Calculations on an ordered monolayer of the thiol C12H26S (R-SH → RS* + ½ H2, R = dodecyl) on bare (100)-oriented TiN surface with r2SCAN+rVV10 on rev-vdW-DF2 geometries (remark: not checked against measurements; a small difference, which magnifies errors) yield a reaction energy per added molecule (on going from 3.20 to 3.74 per nm², negative if favourable) of -2.3 eV and a reaction energy per added molecule (on going from 3.74 to 4.48 per nm², negative if favourable) of -2.5 eV.
With optB88-vdW//r2SCAN+rVV10, we obtain for an inhibitor layer of butylphosphonic acid (bound by BuPO3H2 → PC4H10O3* + ½ H2) on Pt (111), bare (in-plane cell area 1.67 nm²) (remark: r2SCAN+rVV10 missed its lab check on layers' densities and losses; the full layer is bonded otherwise than a lone molecule) a reaction energy per added molecule (from 4.2 to 4.8 per nm²) of -1.39 eV and a reaction energy per added molecule (from 4.8 to 5.4 per nm²) of 0.80 eV.